Simulation summary

Formula & Space group & System & Theory & Average distance between Pd and its 12 nearest neighbours [angstrom] \\
\hline
AgPd & Pmmm & 3 + 3 superlattice & DFT (PBE) & 2.836 \\
PdCo2Pt & C2/m & - & DFT (PBEsol) & 2.637 \\